DFT results

We ran r2SCAN on the (10-1) surface of FeRuIrGe in P21/m and found that its work function is 4.81 eV.
We ran r2SCAN on the (001) surface of Zn3AsTe2 in Cc and found that its surface energy is 0.20 J/m2.
When Ca7 F2 H12 in C2/m, #12 is calculated with r2SCAN, the formation energy is -1.16 eV/atom.
When the (10-2) surface of Ga2TiO5 in P21/c is calculated with r2SCAN, the surface energy is 0.94 J/m2.
We ran r2SCAN, of the electrons alone, at long wavelengths on O6 Te2 Zr1 in P2_1/c, #14 and found that its birefringence is 0.106 and its refractive index is 1.927.
We ran r2SCAN+rVV10 on the (20-21) surface of BaPt in P63/mmc and found that its surface energy is 0.88 J/m2.
When the (001) surface of NaBa3Cu5Ag in P21/m is calculated with r2SCAN, the work function is 2.09 eV.
When Nb3 Tl1 W2 in Cmcm, #63 is calculated with r2SCAN, the density is 12.58 g/cm³, the energy above competing phases is 130 meV/atom, the cohesive energy is 6.13 eV/atom and the states at Fermi level is 0.69 per eV per atom.
When O6 Si2 Ti1 in C2/c, #15 is calculated with r2SCAN, the bulk modulus is 114 GPa.
We ran r2SCAN on PaCo3B2 in P6/mmm and found that its magnetic moment is 0.12 μB/atom.
We ran r2SCAN on N2 V3(01-12) in R-3c, #167 and found that its work function is 3.41 eV.
We ran r2SCAN on N8 Ti7 in Fm-3m, #225 and found that its bulk modulus is 268 GPa.
When C4 U1 Zr3 in P2/c, #13 is calculated with r2SCAN, the computed band gap is 0.00 eV.
We ran r2SCAN on Mn3 N4 Ti1 in I-42m, #121 (remark: the magnetic order is undecided) and found that its magnetic moment is 0.38 μB/atom.
We ran r2SCAN+U+rVV10 on the (010) surface of KMoReO7 in Cmc21 and found that its ionization potential is 5.82 eV.
We ran r2SCAN+rVV10 on Hg1 K2 Pb1 S4 in I-42m, #121 and found that its magnetic moment is 0.00 μB/atom.
When MgAgAs-type HoPdSb is calculated with r2SCAN, the shear modulus is 50 GPa and the Young's modulus is 127 GPa.
We ran r2SCAN+U on MgCo3Al8O16 in P-4m2 and found that its volume is 9.5 Å³/atom.
When a neutral O vacancy in KSrIrTaO6 in F-43m is calculated with r2SCAN, the change of the net moment by a vacancy is 0.08 μB.
When Cu3 S2 in R-3m, #166 is calculated with r2SCAN, the magnetic moment is 0.00 μB/atom.
When Ge1 O4 Si1 in P3_121, #152 is calculated with HSE06, the computed least direct gap is 6.61 eV.
We ran r2SCAN on Os1 Pt2(031) in Immm, #71 and found that its surface energy is 2.03 J/m2.
When Ir1 Sb1(11-20) in P6_3/mmc, #194 is calculated with r2SCAN, the work function is 4.97 eV.
When Au1 Zr1(101) in P4/nmm, #129 is calculated with LDA, the surface energy is 2.14 J/m2.